Calculated properties

Task: estimate the GGA-PBEsol result for a gallium-on-rhodium substitution in CrRh<sub>3</sub> (#221) (1 in every 24 substituted).
Answer: lattice constant a 3.743 Å, mean distance from the doped site to its 12 nearest neighbours 2.669 Å and change in volume per atom 0.313 %

Task: estimate the GGA-PBEsol result for a neutral indium-on-scandium antisite defect (12-fold site) in Sc<sub>3</sub>InO<sub>2</sub> (#59) (24-atom supercell, elemental reference states).
Answer: formation energy 2.6 eV